crystal  case  method  remark  result
B-doped wurtzite AlN with B on 4.17% of cation sites  (0001) film at 0% biaxial strain, one quasi-random Al46B2N48 cell, single domain  PBEsol  not checked against measurements  piezoelectric coefficient e33 1.56 C/m²; piezoelectric coefficient e31 -0.62 C/m²; piezoelectric coefficient e15 -0.31 C/m²; e31,f -1.09 C/m²
polar Pca2₁ phase of HfO2 with 6.25 cat.% Y and 6.25 cat.% Ta  (001) film at -2% biaxial strain, one quasi-random Hf28Y2Ta2O64 cell, single domain, axis 1 the long one and 3 along the polarization as counted from fluorite  LDA  not checked against measurements  piezoelectric coefficient e33 -0.96 C/m²; piezoelectric coefficient e31 -0.76 C/m²; piezoelectric coefficient e32 -1.41 C/m²; piezoelectric coefficient e15 0.03 C/m²; piezoelectric coefficient e24 0.89 C/m²
wurtzite AlN with 16.7% Mg and 16.7% Ti on the cation sublattice  (0001) film at +2% biaxial strain, one quasi-random Al32Mg8Ti8N48 cell, single domain  PBEsol  not checked against measurements  piezoelectric coefficient e33 2.78 C/m²; piezoelectric coefficient e31 -0.55 C/m²; piezoelectric coefficient e15 -0.13 C/m²; e31,f -2.50 C/m²
wurtzite-type AlN with Y substituting 16.7% of the cations in c-axis-oriented columns  stress-free, Al40Y8N48 cell, single domain  HSE06  not checked against measurements  piezoelectric coefficient e33 1.73 C/m²; piezoelectric coefficient e31 -0.68 C/m²; piezoelectric coefficient e15 -0.38 C/m²; e31,f -1.29 C/m²
polar orthorhombic (Pca21) ZrO2 with Gd on 3.12% of the cation sites, Sc on 3.12% of the cation sites and compensating vacancies on 1.56% of the O sites  stress-free, one quasi-random Zr30GdScO63 cell, single domain, axis 1 the long one and 3 along the polarization as counted from fluorite  r2SCAN+rVV10  not checked against measurements  piezoelectric coefficient e33 -1.49 C/m²; piezoelectric coefficient e31 -1.36 C/m²; piezoelectric coefficient e32 -1.67 C/m²; piezoelectric coefficient e15 -0.20 C/m²; piezoelectric coefficient e24 0.74 C/m²
AlN:As (wurtzite, 8.33% of anion sites substituted)  stress-free, Al48N44As4 cell, single domain  r2SCAN  not checked against measurements  piezoelectric coefficient e33 1.35 C/m²; piezoelectric coefficient e31 -0.44 C/m²; piezoelectric coefficient e15 -0.27 C/m²; e31,f -0.78 C/m²
AlN (wurtzite), La content 8.33% of all cation sites, La in alternate (0001) layers only  stress-free, Al44La4N48 cell, single domain  HSE06  not checked against measurements  piezoelectric coefficient e33 1.29 C/m²; piezoelectric coefficient e31 -0.55 C/m²; piezoelectric coefficient e15 -0.48 C/m²; e31,f -0.93 C/m²
wurtzite-type AlN with Sc substituting 25% of the cations in c-axis-oriented columns  stress-free, Al36Sc12N48 cell, single domain  LDA  -  piezoelectric coefficient e33 2.41 C/m²; piezoelectric coefficient e31 -0.77 C/m²; piezoelectric coefficient e15 -0.31 C/m²; e31,f -2.10 C/m²